## AlFeRuTa(1 1 0) surface (space group F-43m, No. 216), slab thickness = 17.0 Å
r²SCAN results
remark: doubtful: the cells may be in different spin or electronic states, so their differences needn't come from the stated change
surface energy: 3.0 J/m2

## Zr2WSi2 (space group P4/mbm), neutral Zr vacancy, 30-atom cell
r²SCAN results
density of states within about 0.4 eV of the Fermi level: 0.420 states/eV per atom

## Sn4Ir4In2Ca(0 0 1) surface (space group I-42m, No. 121), slab thickness = 4.8 Å
GGA-PBEsol results
density of states within about 0.2 eV of the Fermi level: 0.972 states/eV per atom

## Al4AsPSb2 (space group C2, No. 5)
rSCAN results
remark: doubtful: it includes the strain energy of another functional's geometry
energy of mixing from Al2AsSb and Al2PSb in the I-42d structure: 1.089 meV/atom

## orthorhombic nickel monogermanide
PBEsol+DMFT results
largest lasting moment of a d shell in the paramagnet: 0.022 μB
largest instantaneous moment of a d shell: 0.985 μB
mass enhancement of the quasiparticles: 1.157

## sodium titanium disulfide, thin film exposing the (11-20) face, thickness ~10 Å, Ag replacing the outermost Na atoms
HSE12 results
remark: doubtful: this k-mesh is coarse for a metal
work function: 4.4 eV

## SnRh2Y(1 0 0) surface (space group I4/mmm, No. 139), slab thickness = 4.5 Å
LDA results
remark: doubtful: it includes the strain energy of another functional's geometry
surface energy: 1.3 J/m2

## ZnAg2Ca3 (space group P4/mmm, No. 123)
LDA results
density of states within about 0.4 eV of the Fermi level: 0.693 states/eV per atom

## Cu2HfP2 (space group P-3m1), (10-11) surface, 8.6 Å film
HSE results
remark: doubtful: it includes the strain energy of another functional's geometry
surface energy: 1.8 J/m2

## SnLa4SbSe2 (space group P2/m, No. 10), neutral Sb vacancy, 32-atom supercell
HSE results
density of states within about 0.4 eV of the Fermi level: 0.337 states/eV per atom

## AlInPAs(0 1 0) surface (space group Cm, No. 8), slab thickness = 10.2 Å
TM results
remark: doubtful: it includes the strain energy of another functional's geometry
surface energy: 0.7 J/m2

## caesium manganese bromide (space group P6_3/mmc, No. 194)
PBEsol+DMFT results
remark: not the ground state
largest lasting moment of a d shell in the paramagnet: 4.866 μB
largest instantaneous moment of a d shell: 4.880 μB

## Au3PtSc4 (space group Pmmm, No. 47)
HSE results
density of states within about 0.4 eV of the Fermi level: 0.495 states/eV per atom

## Ag2PdSc3 (space group P4/mmm, No. 123)
GGA-PBEsol results
computed band gap: 0.0 eV

## Pd2Pt3, thin film exposing the (110) face, approximately 8 Å thick, {100} in cubic notation, with copper replacing the outermost palladium
GGA-PBEsol results
work function: 5.4 eV

## TiN3Cl3 (space group P-1)
vdW-DF3-opt1 results
computed widest gap near the Fermi level: 2.275 eV
computed gap between filled and empty levels: 2.275 eV

## AlAgRuTi (space group I-4m2, No. 119)
HSE results
density of states within about 0.4 eV of the Fermi level: 0.462 states/eV per atom

## IrSc6O12 (space group R-3, No. 148)
r²SCAN results
largest spin moment on one atom: 1.368 μB

## TiNb2HfO8(1 0 0) surface (space group Imm2, No. 44), slab thickness = 10.1 Å
HSE results
remark: doubtful: it includes the strain energy of another functional's geometry
surface energy: 0.6 J/m2

## Sr8N4O(0 0 1) surface (space group F-43m, No. 216), slab thickness = 16.2 Å
LDA results
computed band gap: 0.0 eV

## Ti2ZrN4 (space group Cmcm, No. 63), substitutional Sb impurity at the Ti site, 12.5% Sb-doped
HSE12s results
density of states within about 0.4 eV of the Fermi level: 0.057 states/eV per atom

## NbSnPb (space group Cc)
HSE results
formation energy: 0.0 eV/atom

## cesium hexafluorostannate(IV) (space group Fm-3m, No. 225)
HSE results
computed widest gap near the Fermi level: 8.119 eV
computed gap between filled and empty levels: 8.119 eV
shear modulus (Hill average): 5.09 GPa
Young's modulus (Hill average): 13.46 GPa
elastic constant C11: 19.93 GPa
elastic constant C12: 8.97 GPa

## InAlCuAgTe4 (space group I-4, No. 82)
GGA-PBEsol results
formation energy: -0.3 eV/atom

## LaN2 (space group I4/mmm, No. 139), neutral La vacancy, 24-atom supercell
MS0 results
density of states within about 0.4 eV of the Fermi level: 0.561 states/eV per atom

## potassium tetrachloridoferrate(III) (space group P2_1/c, No. 14), (0 0 1) surface plane, slab thickness = 9.7 Å
HSEsol results
largest spin moment on one atom: 4.013 μB

## Zr3N2 (space group R-3c), (0001) surface, 7.8 Å film
optB88-vdW results
remark: doubtful: it includes the strain energy of another functional's geometry
surface energy: 2.7 J/m2

## Al2Ag4Mg (space group R-3m, No. 166), substitutional Sn impurity at the Mg site, on 1 of 4 sublattice sites
PET-OMAD-S (machine-learned potential) results
substitution energy: 1.2 eV

## trisilver arsenate (space group P-43n, No. 218), substitutional Ta impurity at the As site, 25% Ta-doped
r²SCAN results
lattice constant a: 6.165 Å
mean distance from the doped site to its 4 nearest neighbours: 1.863 Å
change in volume per atom: 1.234 %

## La2Au3AgAl4 (space group P-4m2), neutral Au-on-Al antisite (site 2 of 3), 30-atom cell, from the pure elements
r²SCAN+SOC results
remark: doubtful: it includes the strain energy of another functional's geometry
formation energy: 0.9 eV

## HgCaSrP2(0 1 0) surface (space group Cmc2_1, No. 36), slab thickness = 8.3 Å
r²SCAN+D4 results
surface energy: 0.9 J/m2

## CuK2Rb3AsP (space group R3m, No. 160)
GAM results
bulk modulus: 15 GPa